* Cs2RbPF6 [Fm-3m, cubic]: r2SCAN (remark: doubtful) average electron effective mass 1.14 m_0
* CaMgCu [P4/nmm, tetragonal]: TM average DOS within approximately ±0.2 eV of the Fermi level 0.580 states/eV per atom
* L10 VPt: HSE12s+SOC (remark: without LO-TO splitting) highest phonon wavenumber at q = 0 (without LO–TO splitting) 250 1/cm
* SrPt3Al2 [P6/mmm, hexagonal]: HSE06 theoretical E_g 0.0 eV